First-principles data

According to RPBE, ruthenium (space group Fm3̄m) (under a constant hydrostatic tension of 2 GPa, in shear on (111) along [11-2], other stresses relaxed, stress and strain counted from the hydrostatic state) has a true shear stress at a shear strain of 1.4% of 1.88 GPa, a true shear stress at a shear strain of 3.5% of 4.63 GPa and a true shear stress at a shear strain of 7% of 9.30 GPa.